{"compound": "the gas-phase dissociative electron attachment e⁻ + PGMEA → CH3CHOC(O)CH3 + CH2OMe⁻ (rearranged)", "system": "parent molecule: 1-methoxy-2-propyl acetate", "method": "ωB97M-V//ωB97X-D3(BJ)", "remark": "not checked against measurements", "minimum energy thermochemically required for the reaction at 0 K [eV]": 1.80}
{"compound": "TiN (100), bare", "system": "reaction SiMe3(NEt2) → SiMe3* + NEt2* (SiMe3(NEt2) = (diethylamino)trimethylsilane), 1.16 nm² cell", "method": "optB88-vdW//r2SCAN+rVV10", "remark": "not checked against measurements", "ΔE_rxn (separated reactants → adsorbed products, surface annealed) [eV]": -0.24}
{"compound": "gas-phase ion-pair dissociation e⁻ + TaCl₂Br → TaCl₂⁺ + Br⁻ + e⁻", "method": "PBE0-D3(BJ)//ωB97X-D3(BJ)", "remark": "not checked against measurements; a ground state's spin is unsure", "minimum energy thermochemically required for the reaction at 0 K [eV]": 8.56}
{"compound": "Si0.5Ge0.5(100), with OH on each dimer's Si and H on its Ge, on alternate sides of the row", "system": "reaction O-H* + MoO2Cl2 → O-MoO2Cl* + HCl (first ligand exchange), 1.22 nm² cell", "method": "r2SCAN+rVV10", "remark": "one random arrangement of the alloy", "d(H–Cl) at the TS (bond formed) [angstrom]": 1.48, "d(Mo–O) at the TS (bond formed) [angstrom]": 1.97, "transition-state interatomic distance of the O–H bond broken in the reaction [angstrom]": 1.28, "transition-state interatomic distance of the Mo–Cl bond broken in the reaction [angstrom]": 2.75, "lower bound on the magnitude of the imaginary frequency at the transition state [cm^-1]": 623}
{"compound": "borophosphosilicate glass with a 3:2:14 molar ratio of boron to phosphorus to silicon (model composition Si₂₈B₆P₄O₇₅)", "system": "one Cl2 molecule", "method": "transition-state theory on r2SCAN+rVV10", "remark": "not checked against measurements; the glass is a bond-switching model; uncertain by an order of magnitude or more; a real film may be far more permeable; in some cells a lower path may be missing", "decadic logarithm of the gas permeability coefficient in mol/(m s Pa), low-concentration limit, 200 °C, median of 5 model cells": -31.8, "decadic logarithm of the gas permeability coefficient in mol/(m s Pa), low-concentration limit, 400 °C, median of 5 model cells": -27.1, "decadic logarithm of the gas permeability coefficient in mol/(m s Pa), low-concentration limit, 900 °C, median of 5 model cells": -22.2}
{"compound": "one indium atom on an unsupported, defect-free monolayer of InSe", "method": "HSE06+rVV10 on r2SCAN+rVV10 geometries", "remark": "not checked against measurements", "E_b for penetration through the sheet, from the landing site [eV]": 1.73}
{"compound": "(2×1)-reconstructed Si(100) carrying one F on every dimer atom", "system": "etch step (*Si)2(*SiF)SiF + HF(g) → (*Si)2SiF2 + *SiHF (HF breaking the Si-Si dimer bond), 1.18 nm² cell", "method": "HSE06-D3(BJ)//r2SCAN+rVV10", "remark": "not checked against measurements", "energy of adsorption before the reaction step (negative if bound) [eV]": -0.22, "reaction energy relative to the separated reactants [eV]": -1.41}
{"compound": "Bi segregant at the coincidence interface between Cu(111) and β-Si₃N₄(0001)", "system": "one solute atom per 0.50 nm², matched at 9:1 surface cells, rotated by 0°, Si3N4 strained by -0.3% and -0.3%", "method": "DFT (r2SCAN)", "remark": "this method missed its lab check; an idealized interface, with no sites tried inside the Si3N4; the conductor would break within itself first; the fracture surfaces are metastable", "solute-induced change in the work of separation per solute atom in the Rice-Wang model, solute on the Cu side after fracture (negative = embrittling) [eV]": -2.18, "ΔW_sep per unit area, solute staying with the Cu slab on separation [J m-2]": -0.70}
{"compound": "a regular Si-Si bond near the interface of SiO2 on Si0.5Ge0.5(001) strained to Si", "system": "1.6 Å into the Si0.5Ge0.5 from interface 1, at a site bonded to 1 Ge + 1 O + 2 Si", "method": "hybrid DFT (HSE06)", "remark": "one site in one model; this method missed its lab check", "one third of the trace of the 29Si hyperfine tensor A, atom with the most spin, charge state +1 [MHz]": -301.4}
{"compound": "ZnInGaO4", "space_group": "R3m", "system": "Li on Ga's site", "method": "hybrid DFT (HSE06)", "lowest stable charge state [e]": -2}
{"compound": "aqueous [Ca(HO2)(OH)(H2O)5]", "system": "pentagonal bipyramidal, singlet, ligand bound by 1 OH, protonated at coordinated O; ligand, in any protonation state: peroxide", "method": "ωB97M-V/SMD//B3LYP-D4 with 12 explicit outer waters", "Σq_IAO(outer H2O) [e]": -0.03}
{"compound": "polar orthorhombic (Pca21) Hf0.5Zr0.5O2 with W on 6.25% of the cation sites and compensating vacancies on 3.12% of the cation sites", "system": "stress-free, one quasi-random Zr15Hf14W2O64 cell, uniform polarization reversal with oxygen crossing the cation planes, through Pbcm", "method": "DFT (LDA)", "remark": "not checked against measurements", "barrier height for polarization switching [meV per formula unit]": 140.6, "energy offset of the reversed-polarization state from the starting state, without dopant migration [meV per formula unit]": 3.1, "P_s = ΔP/2 along the c axis [μC cm⁻²]": 66.3}
{"compound": "SiBr₂Cl₂ adsorbed on the (101̄2) facet of NbSi₂ with Si as the terminating layer", "method": "detailed balance with unit sticking on r2SCAN+rVV10//rev-vdW-DF2", "remark": "the same calculation in rev-vdW-DF2 missed its lab check on binding energies", "desorption rate constant at 200 °C, log10(k/s⁻¹)": 12.5, "desorption rate constant at 300 °C, log10(k/s⁻¹)": 13.2, "desorption rate constant at 400 °C, log10(k/s⁻¹)": 13.7}
{"compound": "shorted capacitor of monoclinic (P21/c) Hf0.5Zr0.5O2 (001) between Ti-ended TiN(111) electrodes", "system": "8 cation planes thick, ordered alloy, clamped to the polar phase's lattice, twofold axis a along the polar phase's long axis, rock-salt TiN strained to fit the film, abrupt single-domain model", "method": "PBEsol on r2SCAN+rVV10 geometries", "remark": "the same calculation in HSE06 missed its lab check", "n-type Schottky barrier height Φ_Bn (mean of the two interfaces) [eV]": 0.38, "hole barrier height averaged over both interfaces [eV]": 3.43}
{"compound": "SiBr₄ as a crystalline solid", "system": "molecular crystal, space group P21/c, 4 formula units per primitive cell", "method": "PBE0-D4//rev-vdW-DF2", "remark": "the same calculation in rev-vdW-DF2 missed its lab check on differences between like compounds; melting and decomposition are ignored", "log10(p_vap/Pa) at -50 °C": -1.9, "log10(p_vap/Pa) at 0 °C": 0.9, "log10(p_vap/Pa) at 25 °C": 1.9, "log10(p_vap/Pa) at 50 °C": 2.8, "T_sub at a vapor pressure of 1 Torr [K]": 305}
{"compound": "Hf substituting for one Rh atom in the first layer of the Rh(111) surface", "method": "BEEF-vdW on rescaled rev-vdW-DF2 geometries", "remark": "the same calculation in rev-vdW-DF2 missed its lab check on pure metals", "reaction energy ΔE for host + Hf(s) → Hf-substituted host + Rh(s) [eV]": -2.47, "E_seg (vs. equivalent site 4.3 Å deep, negative when this site is preferred) [eV]": -0.01}